Computed values

According to HSE06+D3, AuPS2 in Cm (+2.4% uniaxial strain along [001]) has a lowest optical phonon frequency at Γ (imaginary shown as negative) of 93.14 cm⁻¹.
According to PET-MAD-S 1.6 (machine-learned potential), PbAg2S2 in P-3m1 has a volume of 22.5 A^3/atom.
At the DFT-PBEsol level, Y2ScCu3O6 in #12 (remark: doubtful: it relaxed to a cell whose proportions differ from the given one's by over 8%) shows a direction-averaged hole mass mh (harmonic mean) of 2.857 m_e, a shear modulus (VRH average) of 38.84 GPa, a Young's modulus (Voigt–Reuss–Hill average) of 106.3 GPa, a frequency of the highest optical mode at Γ in the computed cell of 681.9 cm⁻¹, a ΔE_mix vs. R-3m ScCuO2 and R-3m YCuO2 of 11.03 meV atom⁻¹ and a Poisson's ratio (Hill) of 0.368.
According to DFT-r2SCAN, Al6BP7 in #160 has a lowest optical phonon frequency at Γ (imaginary shown as negative) of 60.84 cm⁻¹, a lattice thermal conductivity (κxx + κyy + κzz)/3 at room temperature of 16.85 W/m-K, a phonon thermal conductivity perpendicular to the c-axis at room temperature of 16.78 W/m-K, a lattice thermal conductivity parallel to c (300 K) of 16.98 W/m-K and an average κL at room temperature (isotopically pure) of 16.87 W/m-K.
According to DFT-r2SCAN, ordered Ta0.5Nb0.5V5 in #12 has a ρ_calc of 7.696 g cm⁻³, a mean distance to the closest neighbouring atom of 2.568 Å, a cell length a of 12.93 Å, a b of 4.292 Å, a c of 7.441 Å and a β (conventional cell) of 125.1 degrees.
At the PET-OMat-S (machine-learned potential) level, Mg3HgS4 in Cmmm shows a volume of 19.0 A^3/atom.
According to DFT-r2SCAN, cobalt monoboride in #62 (under biaxial strain of +3% in the (010) plane, other dimensions fixed) (remark: without LO-TO splitting) has a top zone-centre optical mode of 717 cm⁻¹.
At the DD-RSH-CAM level, ScIn2N3 in P3m1 (+2% biaxial strain in the (0001) plane, other dimensions held) shows a theoretical electronic band gap of 1.35 eV.
At the DFT-PBEsol level, VWGe2Si2 in #99 shows a resistivity–mean free path product in the basal plane of 15.23 10⁻¹⁶ Ω m², a product of resistivity and electron mean free path along the c direction of 53.92 10⁻¹⁶ Ω m², a Poisson's ratio (Hill) of 0.179, a polycrystalline longitudinal sound velocity of 6.631 km/s, a transverse elastic wave velocity in the polycrystal of 4.144 km/s and an elastic-constant Debye temperature TD of 567.1 K.
According to MACE-MPA-0+D3(BJ) (machine-learned potential), AcAgOSe in #129 (under biaxial strain of +1.5% in the (110) plane, other dimensions fixed) has an average in-plane stress (tensile positive) of 2.569 GPa.
At the SCAN+rVV10 level, ordered InAl0.5Ga0.5BSb3 in #1 (remark: doubtful: it includes the strain energy of another functional's geometry) shows a heat of formation of 0.14 eV per atom.
At the DFT-HSE06 level, LaAlSe2 in #31 shows a lowest optical phonon frequency at Γ (imaginary shown as negative) of 62.48 cm⁻¹.